With r²SCAN, we obtain for rhombohedral Al₂Zn₁₇ in R3̄m an absorption of a small sphere in water (400 to 700 nm) of 5.2 μm²/μm³ and an absorption of a small sphere in water (700 to 1350 nm) of 1.5 μm²/μm³.

Calculations on tetragonal Ni₄MgP₃ in P4/mmm with r²SCAN yield an absorption of a small sphere in water (400 to 700 nm) of 18 μm²/μm³ and an absorption of a small sphere in water (700 to 1350 nm) of 8.1 μm²/μm³.

With r²SCAN, we obtain for monoclinic Ca₂BaSi₂ in P2₁/m an absorption of a small sphere in water (400 to 700 nm) of 13 μm²/μm³ and an absorption of a small sphere in water (700 to 1350 nm) of 3.4 μm²/μm³.

Calculations on rhombohedral ZnRh₄Fe₃ in R3̄m with r²SCAN yield an absorption of a small sphere in water (400 to 700 nm) of 9.6 μm²/μm³ and an absorption of a small sphere in water (700 to 1350 nm) of 3.0 μm²/μm³.